| Formula | Case | Method | Remark | Binding energy (positive if bound) relative to interstitial H 9.1 Å into the In0.5Ga0.5As (Fermi level at the VBM of In0.5Ga0.5As) [eV] | Binding energy (positive if bound) relative to interstitial H 9.1 Å into the In0.5Ga0.5As (Fermi level at mid-gap of In0.5Ga0.5As) [eV] | Binding energy (positive if bound) relative to interstitial H 9.1 Å into the In0.5Ga0.5As (Fermi level at the CBM of In0.5Ga0.5As) [eV] |
|---|---|---|---|---|---|---|
| As on Ga's site with added H near the interface of Al2O3 on As-terminated In0.5Ga0.5As(001) | 8.3 Å into the In0.5Ga0.5As from interface 1, the upper As-terminated (001) face of In0.5Ga0.5As against Al2O3 | r²SCAN | one site in one model; the passivant doesn't stay bonded at the defect; not checked against measurements | 0.59 | 0.69 | 0.78 |